{"compound": "Sr2Au4Ga3Al", "space_group": "C222", "method": "r2SCAN", "lattice parameter a [Å]": 6.293, "lattice parameter b [Å]": 6.328, "cell parameter along the c axis [Å]": 10.69}
{"compound": "AgScP₂Se₆", "system": "substitutional S impurity at the Se site in a sheet, 1 of 18 replaced", "method": "r2SCAN", "lattice parameter a [Å]": 6.481, "distance between the outermost atomic planes [Å]": 3.556, "d_avg (doped site to nearest atom) [Å]": 2.028, "relative change in area per atom [%]": -0.488}
{"compound": "τ-MnAl", "space_group": "P4/mmm", "system": "Mg substituting for Mn, 1 in 16", "method": "r2SCAN", "lattice parameter a [Å]": 2.724, "cell parameter along the c axis [Å]": 3.706, "average distance from the dopant site to its 12 nearest neighbors [Å]": 2.750, "atomic volume change ΔΩ/Ω_0 [%]": 2.515}
{"compound": "tetragonal scheelite VBiO₄", "method": "r2SCAN", "lattice parameter a [Å]": 5.121, "cell parameter along the c axis [Å]": 11.62, "volumetric mass density [g/cm^3]": 7.058, "average nearest-neighbour interatomic distance [Å]": 1.841, "average bond length from V to its 4 closest atoms [Å]": 1.723, "experiment": "a = 5.147, c = 11.722 Å (tetragonal scheelite type); VBiO4 (pucherite, Pbcn): density = 6.69 g/cm³"}